Computed values

Task: estimate the r2SCAN+rVV10 result for SSc2Te2 (space group C2/c).
Answer: cell volume per atom 27 A^3/atom

Q: What does DFT (r2SCAN) give for GeO5Ru2 (space group Pmn21)?
A: The cell volume per atom is 10 A^3/atom.